First-principles data

Formula; Space group; Case; Method; Remark; Result
As2Ga6NP3; P1; -; DFT-HSE06; -; theoretical gap between filled and empty levels 0.070 eV
NbS8Sn3; -; substitutional tantalum on the niobium site (Ta_Nb) in a sheet, site fraction 1/4; DFT-r2SCAN; doubtful: the k-points may have missed a band edge, or a crossing of bands; theoretical gap between filled and empty levels 0.078 eV
open-framework Si (Si24); Cmcm; Ag substituting for Si (site 1 of 3), 8.33% Ag; DFT-HSE06; -; theoretical gap between filled and empty levels 0.000 eV
CaAlSiO4F; C2/c; Ni substituting for Al, 1 in 6; DFT-HSE06; -; "theoretical gap between filled and empty levels 2.870 eV; net spin moment of the cell 1 μB; largest spin moment on one atom 0.997 μB"
ordered Al0.25In0.25Ga0.5P0.25Sb0.75; Pm; -; DFT-r2SCAN; -; theoretical gap between filled and empty levels 0.000 eV
Na3O4Pu; Fmmm; substitutional cerium on the plutonium site (Ce_Pu), site fraction 1/4; HISS; -; "theoretical gap between filled and empty levels 2.089 eV; net spin moment of the cell 8 μB; largest spin moment on one atom 2.677 μB"
Al2B2O7V; R32; substitutional tungsten on the vanadium site (W_V), site fraction 1/4; MN15; -; "theoretical gap between filled and empty levels 3.009 eV; net spin moment of the cell 11 μB; largest spin moment on one atom 2.617 μB"
As5Ga4In2Sb; Pm; -; DFT-HSE06; -; theoretical gap between filled and empty levels 0.089 eV
Ga2Al2NP3; R3m; neutral Al-on-P antisite (next to 3 Al and 1 Ga), 32-atom cell; DFT-HSE06; -; theoretical gap between filled and empty levels 0.000 eV
Al6As3P2Sb; P3m1; substitutional sulfur on the arsenic site (S_As) (site 3 of 3), site fraction 1/9; DFT-r2SCAN; -; theoretical gap between filled and empty levels 0.000 eV
stannite Cu2HgSiTe4; I-42m; substitutional carbon on the silicon site (C_Si), site fraction 1/4; r²SCAN+rVV10; -; theoretical gap between filled and empty levels 0.000 eV
Nb2RuSi2; C2/m; -; DFT-HSE06; -; theoretical gap between filled and empty levels 0.133 eV
γ-GaSe; R3m; Cr substituting for Ga (site 1 of 2), 1 in 14; rVV10; -; theoretical gap between filled and empty levels 0.000 eV
Sb2AsS2; C2/m; Be substituting for As, 1 in 6; HSE06+D3(BJ); doubtful: a missing or small moment may come from starting with too little spin, or none; theoretical gap between filled and empty levels 0.000 eV
monoclinic Cu2S3Sn; -; substitutional bismuth on the sulfur site (Bi_S) (site 3 of 3), site fraction 1/18; OFR2; -; theoretical gap between filled and empty levels 0.000 eV
corundum-type In2O3; R-3c; substitutional iridium on the indium site (Ir_In), site fraction 1/12; DFT-HSE06; -; "theoretical gap between filled and empty levels 0.871 eV; net spin moment of the cell 0.000 μB; largest spin moment on one atom 0.001 μB"
ordered In0.75Ga0.25Se0.5S0.5; Pm; neutral indium antisite on the gallium site (In_Ga) (next to 1 In and 3 S), 32-atom supercell; rVV10; -; theoretical gap between filled and empty levels 0.195 eV
Al4InN2P3; R3m; -; DFT-PBEsol; -; theoretical gap between filled and empty levels 0.000 eV
Cs2PtP2; C2/c; Se substituting for P, 1 in 12; DFT-HSE06; -; "theoretical gap between filled and empty levels 1.060 eV; net spin moment of the cell 1 μB; largest spin moment on one atom 0.270 μB"
In7GaP6Sb2; Cm; neutral P vacancy (site 4 of 4), 32-atom cell; WC; -; theoretical gap between filled and empty levels 0.000 eV
YSc6InN8; P4/mmm; neutral In-on-Sc antisite (site 2 of 3), 32-atom cell; DFT-HSE06; -; theoretical gap between filled and empty levels 1.311 eV
ordered ZnS0.5Se0.375Te0.125; P3m1; substitutional bromine on the sulfur site (Br_S) (site 3 of 4), site fraction 1/12; DFT-PBEsol; -; theoretical gap between filled and empty levels 0.000 eV
Al3As5Ga3P; P1; neutral phosphorus antisite on the aluminum site (P_Al) (site 2 of 3), 24-atom supercell; DFT-HSE06; doubtful: the step to a band edge, which was taken from another method's bands, may not hold here; theoretical gap between filled and empty levels 0.000 eV
ordered Ge0.875Si0.125; Pm; neutral germanium vacancy defect (Vac_Ge) (site 4 of 14), 32-atom supercell; DFT-PBEsol; -; theoretical gap between filled and empty levels 0.000 eV